DFT (r2SCAN) gives LiAg4F5 (No. 87) a lowest optical phonon at the zone centre (negative if imaginary) of -130.3 cm⁻¹. HSE06+D3(BJ) gives N3SO2F (Cc) a volume of 14.6 Å³ per atom.